DFT results

Task: estimate the DD-PBE0 on HSE06 geometries result for a complex of Be on the Al site and Sc on the Al site (Be(Al)–Sc(Al)) in aluminum nitride (AlN) (charge +1, spin 1, about C1 symmetry, nucleus: Al with 4 N at 1.87 to 1.90 Å, 1.89 Å from the atom with the most spin) (remark: the isotropic part lacks core polarization).
Answer: ²⁷Al Fermi contact coupling A_iso -13.8 MHz and ²⁷Al dipolar hyperfine coupling b (A∥ = a_iso + 2b) 0.57 MHz

Task: estimate the PBEsol on HSE06 geometries result for Al on Si's site next to Hf on Si's site in β-Si3N4 [P63/m] (charge 0, spin 1/2, about Cs symmetry, nucleus: Si with 4 N at 1.73 to 1.75 Å, 3.26 Å from the atom with the most spin, mean of 2 alike).
Answer: atomic spin population (Voronoi partitioning) 0.001 electrons

Task: estimate the HSE06 ΔSCF on r2SCAN+rVV10 geometries result for a V atom (in Cl3HOV; bonded to O and 3 Cl, and to O of the surface) of the adsorbed product of the step O-H* + VOCl3 → O-VCl3(OH)* on (101)-oriented α-cristobalite SiO2 with a single-silanol surface concentration of 4.9 × 10¹⁴ cm⁻² (coverage 0.61 per nm²) (remark: its lab check passed, but had no case like this; its calibration, in a metal, may not carry over; the product may have lower forms; less sure, as electrons probably drifted into a level that the hole pulls down; less sure for a transition metal in a compound).
Answer: V 2p3/2 BE (vs. E_vac of the adsorbate-free surface, one-point calibration to experiment) 524.18 eV

Task: estimate the ωB97M-V//ωB97X-D3(BJ) result for the gas-phase dissociation Pt(CO)3(NMe3)⁺ → Pt(CO)3 + NMe3⁺ (remark: not checked against measurements).
Answer: E_diss at 0 K 0.92 eV

Task: estimate the r²SCAN result for an O atom (bonded to 1 Ga and 2 Zn; 3.53 Å from the defect) at interstitial H (charge -1; as a hydroxyl; nearest metals Zn at 2.3 Å, In at 2.5 Å, Ga at 2.8 Å, In at 3.0 Å and Zn at 3.2 Å) in amorphous In-Ga-Zn oxide (In:Ga:Zn = 5:1:6) (remark: not checked against measurements; a learned potential made the glass; it may ionize in a larger cell; metals trap two of the electrons, and in HSE06 such forms are almost never as stable as charge +1; includes a lasting rearrangement of the glass; without the cell's charged background, about 0.2 eV higher per unit of positive charge; with the core hole its sign may differ).
Answer: O 1s BE shift (initial state only) vs. mean O BE of the defect-free film 0.00 eV and initial-state O 1s core-level binding energy shift relative to the same atom in the defect-free structure 0.20 eV

Task: estimate the r2SCAN ΔSCF on r2SCAN+rVV10 geometries result for a surface O atom (bonded to 2 Hf, and to Si of the adsorbate; 0.1 Å above the adsorbate-free surface's top heavy atom) beside reacted SiMeCl3 (split into CH3Cl2Si (on Hf and O) and Cl (on Hf)) on bare monoclinic HfO2(-111) (coverage 0.76 per nm²) (remark: its lab check passed, but had no case like this; other products may be lower).
Answer: O 1s BE (vs. E_vac of the adsorbate-free surface, one-point calibration to experiment) 536.90 eV, O 1s BE shift from the substrate signal 1.41 eV, initial-state component of the O 1s binding energy shift with respect to the substrate line 0.70 eV and final-state (screening) contribution to the O 1s binding energy shift from the substrate line 0.71 eV

Task: estimate the r2SCAN ΔSCF on r2SCAN+rVV10 geometries result for an F atom (in F3W; bonded to W) of the adsorbed product of the step WF4* → WF3* + F* (earlier: WF6 dissociates at its bond to F, then the fragment gives F to the face) on pristine W(110) (coverage 0.88 per nm²) (remark: not checked against measurements; the product may have lower forms).
Answer: F 1s binding energy shift relative to F bonded to W in gas-phase WF6 (work function of the adsorbate-free surface added) -5.11 eV, F 1s BE shift, initial-state part (adsorbate-free surface WF added, reference: F bonded to W in gas-phase WF6) -2.64 eV and electronic relaxation part of the work-function-corrected fluorine 1s XPS shift vs. F attached to W in WF6 vapour (Φ of the adsorbate-free surface added) -2.47 eV

Q: What does PBEsol on HSE06 geometries give for Ir on the Ti site (Ir(Ti)) in rutile titanium dioxide [P4_2/mnm] (charge +2, spin 3/2, about D2h symmetry, nucleus: O with 3 Ti at 1.95 to 1.97 Å, 3.54 Å from the atom with the most spin, mean of 4 alike)?
A: The ¹⁷O Fermi contact term is -0.87 MHz, the ¹⁷O anisotropic HFCC A_aniso (A∥ = A_iso + 2A_aniso) is 0.44 MHz, the electric quadrupole interaction constant eQV_zz/h of O-17 is 1.12 MHz and the atomic spin population (Voronoi partitioning) is 0.015 electrons.